Simulation summary

## bare monoclinic HfO2(001), surface O atom (bonded to 2 Hf, and to Si of the adsorbate; 0.1 Å above the adsorbate-free surface's top heavy atom) beside intact adsorbed Si2H6, coverage 0.95 per nm²
PBEsol ΔSCF on r2SCAN+rVV10 geometries results
remark: its lab check passed, but had no case like this; the surface is metastable, as it has a lower form; at best metastable, as a reacted form is lower; a bond of the surface opens
O 1s binding energy (referenced to the vacuum level of the adsorbate-free surface, calibrated to one measured line): 536.70 eV
XPS chemical shift of O 1s from the substrate component: 0.52 eV